First-principles data

- Si(110), with one H on each top Si atom, etch step Cl2(g) → Cl (on a further Si) + Cl (on the site's own Si and its neighbour Si), with the surface's Si-Si and Si-Si parted (the first reaction of Cl2 near the Si-Si back bond of (*Si)(*SiH)2SiCl), 1.25 nm² cell: r2SCAN+rVV10 TS bond distance of the Cl–Cl bond cleaved in the reaction 2.29 Å